Calculated properties

Crystal  Space group  System  Method  Result
orthorhombic Rb2CuNbTe4  Fddd  -  r2SCAN meta-GGA  clamped-ion permittivity ε_∞ computed with the r2SCAN functional 6.49
EuAg7Cd4InSn3Te12S4  P1  -  r2SCAN+rVV10  volume per atom 30.9 A^3/atom
monoclinic K4CuCl5  C2/m  -  r2SCAN meta-GGA  ρ 2.17 g/cm³; signed distance to the hull of all other phases (positive above) 25 meV/atom; cohesive energy of the solid 3.27 eV/atom
ZnGa35N36  P3m1  -  r2SCAN meta-GGA  magnetic moment per atom 0.00 Bohr magnetons per atom
orthorhombic LiRa2PO2N2  Cmc21  -  G₀W₀@r2SCAN  calculated G0W0 band gap 4.31 eV
LaBi2CuO4Br2  I-4m2  -  HSE06 hybrid DFT  calculated minimum direct band gap 1.70 eV; calculated E_g (with SOC) 1.37 eV; ρ 7.22 g/cm³; signed distance to the hull of all other phases (positive above) 3 meV/atom
hexagonal Ti5Ta3Al2B8C2  P63/mmc  -  r2SCAN meta-GGA  shear elastic modulus 194 GPa; elastic modulus 451 GPa
monoclinic ZnSc4Hf(AsO4)6  Cm  -  r2SCAN meta-GGA  volume per atom 13.3 A^3/atom
hexagonal U2Co3Be(10-10) slab  P63/mmc  NM calculation  DFT (PBEsol)  workfunction 3.84 eV
monoclinic Cu2Mg9Zn14Te24  Pm  -  r2SCAN meta-GGA  magnetic moment per atom 0.00 Bohr magnetons per atom
hexagonal Zr25Pd3Ge12  P63/mcm  N_i  r2SCAN meta-GGA  binding energy E_b of one inserted N atom 4.22 eV; partial atomic volume of a single added N atom -3.7 Å3; total magnetic moment of the cell with one extra N atom relative to the pristine cell 0.00 Bohr magnetons
Zr3B2CS2  P3m1  -  r2SCAN meta-GGA  bulk elastic modulus 65 GPa
TaMo3N6  P63/mcm  -  r2SCAN meta-GGA  ρ 8.28 g/cm³; signed distance to the hull of all other phases (positive above) -23 meV/atom; cohesive energy of the solid 6.11 eV/atom; DOS(E_F) 0.20 per eV per atom
tetragonal Hf16Ni31HgAl16  I-4m2  -  DFT-LDA  ρ 10.27 g/cm³; signed distance to the hull of all other phases (positive above) 35 meV/atom; DOS(E_F) 0.70 per eV per atom
monoclinic Sn2Nb2O7  C2/m  -  HSE06 hybrid DFT  magnetic moment per atom 0.00 Bohr magnetons per atom
orthorhombic ordered Sn0.75Ge0.25Se  Pmc21  -  HSEsol  calculated minimum direct band gap 1.10 eV; calculated E_g (with SOC) 0.89 eV; ρ 6.12 g/cm³; signed distance to the hull of all other phases (positive above) 12 meV/atom
Zr2CuAu3In2  P-4m2  (201) surface  r2SCAN meta-GGA  surface energy per unit area 1.18 J/m2
hexagonal ZrTa2  P63/mmc  -  r2SCAN meta-GGA  average surface energy of the equilibrium crystal shape 2.16 J/m2; percentage of total facet area from the dominant form in the equilibrium morphology 36 %; equilibrium morphology flatness 1; elongation of the equilibrium crystal shape 1.05; Wulff crystal sphericity 0.97; energy of formation of a 5 nm nanocrystal 0.391 eV/atom
cubic RuIr3Ga4(100) slab  Im-3m  -  r2SCAN meta-GGA  surface energy per unit area 1.99 J/m2
chalcopyrite copper aluminum sulfide  -  -  r2SCAN's harmonic phonons, and in part a learned potential's expansion of a structure that it relaxed and DFT didn't  zero-point renormalisation (ZPR) of the bandgap using r2SCAN phonons -83 meV; band-gap shift ΔE_g at room temperature from the static-lattice value, using r2SCAN phonons -122 meV; slope of E_g(T) near 300 K with phonons from r2SCAN -0.429 meV/K
orthorhombic TaReO6  Cmme  -  r2SCAN meta-GGA  calculated E_gap 1.95 eV
Ir3O7  P21/c  -  r2SCAN meta-GGA  volume per atom 11.0 A^3/atom
trigonal Li4CaSi2S2  P-3m1  -  r2SCAN meta-GGA  magnetic moment per atom 0.00 Bohr magnetons per atom
monoclinic Eu6ClF13  P21/m  He_i  r2SCAN meta-GGA  binding energy E_b of one inserted He atom -0.56 eV; partial atomic volume of a single added He atom 6.0 Å3; total magnetic moment of the cell with one extra He atom relative to the pristine cell 0.00 Bohr magnetons
Na6WN4  P42/nmc  (101) surface  r2SCAN meta-GGA  surface energy per unit area 0.68 J/m2
HfTeCl3  P2/c  -  r2SCAN meta-GGA  heat of formation -1.66 eV/atom
orthorhombic ZnMoPoO6  P21212  -  HSE06 hybrid DFT  calculated E_gap 4.39 eV
orthorhombic AgTe  Pmmn  -  rev-vdW-DF2  average surface energy of the equilibrium crystal shape 0.33 J/m2; percentage of total facet area from the dominant form in the equilibrium morphology 41 %; equilibrium morphology flatness 1.57; elongation of the equilibrium crystal shape 1.56; Wulff crystal sphericity 0.84; energy of formation of a 5 nm nanocrystal 0.070 eV/atom
orthorhombic Rh3Pt2Ga2  Ibam  -  r2SCAN meta-GGA  heat of formation -0.37 eV/atom
orthorhombic Y-123  Pmmm  v_O[0]  r2SCAN meta-GGA  change in total cell magnetization due to one vacancy 0.00 Bohr magnetons
tetragonal Ir2PtGe7  I4/mmm  -  r2SCAN meta-GGA  bulk elastic modulus 143 GPa
InBO3  P-62c  -  r2SCAN meta-GGA  magnetic moment per atom 0.00 Bohr magnetons per atom